DFT results

According to LDA, monoclinic ordered Cs2Sn0.5Ge0.5I5.5Cl0.5 (Cm, monoclinic) (remark: doubtful: it includes the strain energy of another functional's geometry) has a formation energy from the elements of -1.26 eV atom⁻¹. At the revPBE+D3 level, monoclinic ordered BiSbSe1.5Te1.5 (C2/m, monoclinic) (remark: doubtful: it includes the strain energy of another functional's geometry) shows a formation energy from the elements of -0.25 eV atom⁻¹. At the PBE level, tetragonal PtNiGa2 (P4/mmm, tetragonal) (remark: doubtful: it includes the strain energy of another functional's geometry) shows a formation energy from the elements of -0.40 eV atom⁻¹. According to SevenNet-l3i5 (machine-learned potential), monoclinic MgZnCdO3 (Cm, monoclinic) has a formation energy from the elements of -1.68 eV atom⁻¹. According to PBE+D3(BJ), a 2D slab of orthorhombic MoVS4 (Pmma, orthorhombic) (thickness 1 layer) has a formation energy from the elements of -0.88 eV atom⁻¹. At the PBE+rVV10L level, rhombohedral PbSiGe2 (R3m, rhombohedral) (remark: doubtful: it includes the strain energy of another functional's geometry) shows a formation energy from the elements of 0.26 eV atom⁻¹. At the PBE level, a 2D slab of ordered Ta0.5Nb0.5Se0.25S0.75Te shows a formation energy from the elements of -0.72 eV atom⁻¹. At the optB88-vdW level, monoclinic CuCrBr4 (P2/m, monoclinic) (remark: doubtful: it includes the strain energy of another functional's geometry) shows a formation energy from the elements of -0.85 eV atom⁻¹. According to PBE, monoclinic Al12As9Sb2P (Pm, monoclinic) has a formation energy from the elements of -0.43 eV atom⁻¹. At the PBEsol level, monoclinic ordered Cd0.6Hg0.2Zn0.2Te (Cm, monoclinic) shows a formation energy from the elements of -0.33 eV atom⁻¹. According to r2SCAN+D3(BJ), zinc blende AlP (F-43m, cubic) (remark: doubtful: it includes the strain energy of another functional's geometry) has a formation energy from the elements of -0.73 eV atom⁻¹. As measured, it has a formation enthalpy of -39.3 kcal/mol, or -0.852 eV/atom (298 K). At the PBEsol level, Zn2ScGa3O8 (R-3m) (remark: doubtful: it includes the strain energy of another functional's geometry) shows a formation energy from the elements of -2.13 eV atom⁻¹. At the PBE level, beta-PtI2 (remark: doubtful: it includes the strain energy of another functional's geometry) shows a formation energy from the elements of -0.18 eV atom⁻¹. As measured, PtI2 (phase not stated) has a formation enthalpy of -17 kJ/mol (298.15 K). At the r2SCAN+D3(BJ) level, trigonal ordered GaTe0.5Se0.5 (P-3m1, trigonal) (remark: doubtful: it includes the strain energy of another functional's geometry) shows a formation energy from the elements of -0.52 eV atom⁻¹. According to r2SCAN, cubic ZrN has a formation energy from the elements of -1.94 eV atom⁻¹. Measurements on it find a formation enthalpy of -87 kcal/mol, or -1.89 eV/atom (298 K). At the r2SCAN level, InGaAsN (Pmc21) (remark: doubtful: it includes the strain energy of another functional's geometry) shows a formation energy from the elements of -0.27 eV atom⁻¹.